Computed values

the gas-phase ion-pair formation e⁻ + Ru(CO)5 → Ru(CO)4⁻ + CO⁺ + e⁻
functional: r2SCAN-D4//ωB97X-D3(BJ)
remark: not checked against measurements
thermochemical threshold energy at 0 K: 13.21 eV